First-principles data

Compound	Space group	Method	Volume per atom [Å3/atom]
PbLaO$_{2}$Br	I4mm, no. 107	WC	21.2